Simulation summary

When rhombohedral Sn₅Te₆ (R3̄m) is calculated with r2SCAN+rVV10, the cell volume per atom is 31.8 A^3/atom.